formula & space group & case & functional & remark & density of states N(E) averaged over approximately E$_F$ ± 0.2 eV [states/eV per atom] \\
\hline
Ge$_2$Si & I4/mmm, No. 139 & two-dimensional crystal, 4-layer-thick film & r2SCAN & doubtful: the k-mesh, or the interpolation on it, may be too coarse & 0.381 \\